Compound  Space group  Case  measured  Functional  Remark  Work function Φ [eV]
(11-20) Ti₃AgS₆ surface  No. 148  11.7 Å thin film  -  LDA  -  5.53
Zn₂In₃  -  (100) surface slab, thickness of about 11 Å, with substitution of the outermost In by Ga  -  optB86b-vdW  -  4.39
TaCuZn2  P4mm  (110) surface, 7.9 Å film  -  HSE06  -  4.29
(0001) Ta surface  No. 194  13.7 Å thin film  Ta (Im-3m): work function 4.15 eV (one particular crystal face)  rev-vdW-DF2  -  3.48
(1 0 0) In₄GeS₃ surface  No. 59  11.1 Å thin film  -  HSE06  doubtful: this k-mesh is coarse for a metal  3.63
TaRu5Si4  P4/mmm  (101) surface, 11.4 Å film  -  r2SCAN+rVV10+SOC  -  4.63
(0 1 0) Ba₄TeI₄ surface  No. 12  4.9 Å thin film  -  BEEF-vdW  -  2.58
(1 1 0) quaternary Heusler MnRhCoSn surface  No. 216  8.6 Å thin film  -  MS-B86bl  -  4.40
Ca2Zn3Ge  Pmc21  (110) surface, 3.8 Å film  -  BEEF-vdW  -  4.39
NbSnS₄  No. 12  ultrathin sheet, 2 layers thick  -  r²SCAN  -  5.76
RuRh2Pd  P4/mmm  (110) surface, 3.8 Å film  -  r2SCAN+SOC  -  5.04
(1 0 0) AgNiO₂ surface  No. 12  10.4 Å thin film  -  PBEsol  doubtful  5.29